RPBE//rev-vdW-DF2 gives the reaction SiClF* → SiF* + Cl* on Si-terminated CoSi2(111) (remark: not checked against measurements) a reaction energy (each species adsorbed separately) of 0.04 eV.

RPBE//rev-vdW-DF2 gives the surface reaction Al(C2H5)3Cl* + RuCl(CO)3* ⟶ Al(C2H5)2Cl* + Ru(C2H5)Cl(CO)3* on the Al-terminated RuAl(100) slab (remark: this method puts whole depositions too far uphill; a pose with a barely broken bond is lower) a reaction energy (each species adsorbed separately) of 0.33 eV.

r2SCAN+rVV10 gives the ligand transfer O* + COF2 → O-COF* + F*, which hands F to a top In atom (originally bonded to 5 O) on bare bixbyite In2O3(111) (1.78 nm² cell) (remark: not checked against measurements; the ligand ends on another atom) a reaction energy (from the separated reactants to the product, at the best site found) of -2.60 eV.

r2SCAN+rVV10//rev-vdW-DF2 gives the elementary step cyclo-CH(O)CHCHCHCH* → (Cp)* + O* over Rh(211) (remark: not checked against measurements; the slab's lower magnetic state isn't used) a reaction energy (each species adsorbed separately) of -0.93 eV.